Calculations on ZnTc₂Si₃ (C2) with r²SCAN yield a theoretical band gap E_g of 0.76 eV.
With r2SCAN+rVV10, we obtain for Au₂Ni₂Se₅ (R3̄m) a theoretical band gap E_g of 0.00 eV.
Calculations on GaGeRuO₆ (P4₂nm) with HSE06 yield a theoretical band gap E_g of 1.78 eV.
Calculations on MoSb (Pnma) with r2SCAN+rVV10 yield a theoretical band gap E_g of 0.00 eV.